DFT results

Al/Ta co-substituted rutile TiO2 (2 Al and 2 Ta per 8 f.u., each replacing one Ti), lowest arrangement found, stress-free, space group Imma, the ideal rutile cell's axes a ≤ b, single domain at 0 K and fixed strain by DFT (LDA) (remark: the same calculation in r2SCAN+rVV10 missed its lab check; undoped rutile TiO2 comes out much too soft) → minimum principal static relative permittivity 31.2, intermediate principal value of the static permittivity tensor 76.0, largest principal static dielectric constant 92.4
the reactant complex of the gas-phase insertion Al(CH3)2Cl + SiCl2 → Al(SiCl3)(CH3)2, singlet by ωB97X-D3(BJ) → r(Al–Cl) of the scissile bond 2.31 angstrom, Mayer bond index of the Al-Cl bond that the reaction cleaves 0.60, r(Al–Si) for the bond made in the reaction 3.29 angstrom, Mayer bond index of the Al-Si bond that the reaction creates 0.02, r(Si–Cl) for the bond made in the reaction 2.33 angstrom, Mayer bond index of the Si-Cl bond that the reaction creates 0.68
the gas-phase dissociation SiH2(OMe)⁻ → SiH(OMe)⁻ + H by ωB97M-V//ωB97X-D3(BJ) (remark: not checked against measurements) → 0 K dissociation energy 3.28 eV
gas-phase reaction e + Al(SiCl3)Cl2 → SiCl3⁺ + AlCl2 + 2e by PBE0-D3(BJ)//ωB97X-D3(BJ) (remark: not checked against measurements) → reaction threshold energy from thermochemistry at 0 K 10.83 eV
Na atom occupying an Cu site in amorphous Cu50Ta50, avg. over sites by DFT (r2SCAN) (remark: this method missed its lab check; a learned potential made the glass; only 1 site gave a value; sites were chosen for an easy hop of the host's atom) → activation energy offset from copper self-diffusion by vacancy hopping (migration energy difference minus vacancy binding energy) -0.58 eV
clean (110) surface of molybdenum, bis(tert-butylimido)bis(dimethylamido)molybdenum adsorbed on a full inhibitor layer of 3-hexyne (bound by hexyne → C6H9* + ½ H2; 3.3 per nm²), 1.54 nm² supercell, gas pressure 10 Pa by transition-state theory on r2SCAN+rVV10 (remark: not checked against measurements; with estimated vibrations) → log₁₀ of the equilibrium fractional surface coverage of the undissociated molecule at 250 °C, reactions excluded -9.0
amorphous InGaZnO4 (cooled at 3 K/ps), mean spectrum of 8 random O atoms, defect-free, quenched sample 3, 1 eV broadening, energy scale calibrated to ZnO's measured peak by r2SCAN with half a core hole (remark: such values missed their lab check; a learned potential made the glass) → E_onset (O K-edge, σ = 0.25 Mb) 532.14 eV, O K-edge absorption centroid position in the 528–548 eV window 538.99 eV, O K-edge XAS peak position (1st of 2 peaks) 535.3 eV, energy of the 2nd of 2 peaks in the O K-edge XANES 538.1 eV
isolated neutral Li–S diatomic system, in the lowest electronic state located by scalar-relativistic r2SCAN → HOMO energy at 0.6 Å -5.01 eV, HOMO energy at 0.7 Å -4.60 eV, HOMO energy at 0.8 Å -4.33 eV, HOMO energy at 0.9 Å -4.15 eV, HOMO energy at 1 Å -4.15 eV, HOMO energy at 1.1 Å -4.78 eV